First-principles data

Task: estimate the PET-OMat-S (machine-learned potential) result for Co4 Ni2 Pt3 (C2/m).
Answer: shear modulus (Hill average) 98.03 GPa, Young's modulus (Hill average) 254.2 GPa, highest zone-centre vibration of the computed cell 281.4 cm⁻¹, energy of mixing from Ni2Pt and Co2Pt in the P-3m1 structure -6.081 meV/atom, Poisson's ratio (Hill average) 0.297 and longitudinal speed of sound in a polycrystal 5.001 km/s

Q: What does PBEsol give for In4P3As (P3m1)?
A: The shear modulus (Hill average) is 30.09 GPa, the Young's modulus (Hill average) is 77.94 GPa, the elastic constant C11 is 107.2 GPa, the elastic constant C12 is 46.86 GPa and the elastic constant C13 is 34.80 GPa.